Computed values

Calculations on AlTaSe2S2 [P-1] with rev-vdW-DF2 (remark: doubtful: the cell and its end members may not have kept one structure) yield an energy of mixing ΔE_mix (reference states: AlTaS4 and AlTaSe4, both in space group P2/m) of 4.774 meV atom⁻¹.